DFT results

When the (001) surface of PtCu2Al2 in C2/m (13.4 Å film) is calculated with GGA-PBE, the surface energy is 1.4 J/m².